First-principles data

We ran PBEsol on the zirconium monogermanide (10-10) surface (space group P6_3/mmc, #194) (film thickness 9.9 Å) (remark: doubtful) and found that its electronic density of states near the Fermi level (within about 0.2 eV) is 0.294 states/eV per atom.
We ran HSE06 on the point defect O_F in caesium hexafluorotitanate (space group P-3m1, #164) (O doping level: 8.33%) (remark: doubtful) and found that its computed widest gap in the density of states around EF is 3.421 eV.
When the Nb2CN (11-20) surface (space group R-3m, #166) (film thickness 6.3 Å) is calculated with SevenNet-0 (machine-learned potential), the surface energy per unit area is 2.05 J/m2.
We ran LDA on the NiMg (110) surface (space group Pm-3m, #221) (film thickness 6.4 Å) and found that its electronic density of states near the Fermi level (within about 0.2 eV) is 0.499 states/eV per atom.
We ran PBEsol on 2H-Si0.5Ge0.5 and found that its a-axis length is 3.900 Å, its c is 6.444 Å, its crystallographic density Dx is 3.940 g/cm³, its average nearest-neighbor distance ⟨dNN⟩ is 2.394 Å and its mean interatomic distance between silicon and its 4 nearest neighbouring atoms is 2.398 Å.
When a nanosheet of Bi3SbTe6 (space group Pm, #6) (2-layer slab) is calculated with LDA (remark: doubtful), the electron affinity χ is 4.00 eV.
When a nanosheet of HfSbCl (space group P3m1, #156) (3-layer slab) is calculated with rSCAN (remark: doubtful), the work function is 4.04 eV.
When the point defect S_C (next to 5 Ta and 1 Ti) in Ta3TiC4 (space group C2/m, #12) (S doping level: 25%) is calculated with r2SCAN, the electronic density of states near the Fermi level (within about 0.4 eV) is 0.393 states/eV per atom.